Computed values

compound, space group, theory, formation energy from the elements [eV/atom]
Ba3PCl3, "Pm-3m, #221", r2SCAN+rVV10, -2.4